DFT results

formula & case & method & remark & max. O displacement from ideal site [Å] \\
\hline
Ruddlesden-Popper Sr$_{4}$Ti$_{3}$O$_{10}$ supercell (2 f.u.) in which Pb replaces 1 of the Sr atoms & SG P1, stress = 0 & r²SCAN+rVV10 & not checked against measurements & 0.18 \\
Ruddlesden-Popper Sr4Ti3O10 with 2 Ba for Sr in 2 formula units & lowest arrangement found, stress-free, space group Cm & r²SCAN+rVV10 & not checked against measurements & 0.10 \\